DFT results

compound  symmetry  system  theory  remark  result
CdZnMg2Te4  Pm, no. 6  +2.4% (001) biaxial strain  GGA-PBEsol  -  volume 32.9 Å³/atom
ZnPtScMg  F-43m, no. 216  -  optPBE-vdW  -  density of states within about 0.2 eV of the Fermi level 0.559 states/eV per atom; mean Fermi velocity 5.986 10⁵ m/s; shear modulus (Hill average) 37.60 GPa; Young's modulus (Hill average) 99.73 GPa; elastic constant C11 121.9 GPa; elastic constant C12 82.55 GPa
MoZrN  P4/nmm, no. 129  -  PET-MAD-S 1.6 (machine-learned potential)  -  elastic constant C44 118.0 GPa; Poisson's ratio (Hill average) 0.260; longitudinal speed of sound in a polycrystal 7.047 km/s; transverse speed of sound in a polycrystal 4.012 km/s; elastic Debye temperature 557.8 K
ZrTe2S6  C2/m, no. 12  -3% (001) biaxial strain  r2SCAN+D3(BJ)  without LO-TO splitting  top optical phonon 321 cm-1
HgZnSeTe  Cc  -  r²SCAN  -  volume 28.7 Å³/atom
InRu2Y3  P4/mmm, no. 123  -2% (110) biaxial strain  r²SCAN  -  volume 21.4 Å³/atom
BiS2  C2/m  -  HSEsol  -  calculated smallest direct gap 1.826 eV
Sr4Br3Cl5  Pm  -  SevenNet-0 (machine-learned potential)  -  volume 33.6 Å³/atom
SrZn2Ge2  C2/m  -  GGA-PBEsol  -  density of states within about 0.2 eV of the Fermi level 0.154 states/eV per atom; resistivity times mean free path, ρλ (mean over directions) 60.40 10⁻¹⁶ Ω m²
In2Pt2Ba  I4/mmm, no. 139  under an applied pressure of 3 GPa  HSE06  -  density of states within about 0.2 eV of the Fermi level 0.470 states/eV per atom
BaRhAsO6  P312  -  HSE06  -  energy of formation -1.48 eV/atom
Rb2LiIrI6  P-3m1  at 1 GPa  OFR2  -  calculated band gap 1.36 eV
Ca3SrS4  P4/mmm, no. 123  -  LMBJ  doubtful  mean electron mass 0.51 m_e
Zn8SeTe7  P3m1  -  Stillinger-Weber (force field)  -  lowest optical phonon at the zone centre (negative if imaginary) 22.28 cm⁻¹
NbSi  Pnma, no. 62  -  GGA-PBEsol  without LO-TO splitting  top optical phonon 444 cm-1
Cd2SnRb2Te4  C2/m, no. 12  -  PET-OMAD-S (machine-learned potential)  -  bulk modulus 20 GPa
AlIn2ScN4  R-3m, no. 166  -  GGA-PBEsol  -  elastic constant C13 99.05 GPa; elastic constant C33 409.0 GPa; elastic constant C44 100.3 GPa; Poisson's ratio (Hill average) 0.259; longitudinal speed of sound in a polycrystal 7.348 km/s; transverse speed of sound in a polycrystal 4.191 km/s
Hf3Ba2S8  C2/m, no. 12  -  GGA-PBEsol  -  energy of formation -1.80 eV/atom
MgAs4O8  P-1, no. 2  -  HSE06  doubtful: it relaxed to a cell whose proportions differ from the given one's by over 8%  calculated smallest direct gap 2.951 eV
gallium(I) chloride  C2/m, no. 12  -  PET-OMAD-S+D3(BJ) (machine-learned potential)  without LO-TO splitting  top optical phonon 317 cm-1
Na2K3RbAs2  P3m1, no. 156  -2% uniaxial strain parallel to [11-20]  TPSS  -  calculated band gap 0.24 eV
Ti3Pt3SnSi2  Imm2  -  GGA-PBEsol  without LO-TO splitting  top optical phonon 347 cm-1
CdSiF6  R-3, no. 148  -1% (10-10) biaxial strain  GLLB-SC  -  calculated band gap 9.17 eV
Tl2ZrCl4IBr  Cm  -  SOGGA  -  mean electron mass 1.75 m_e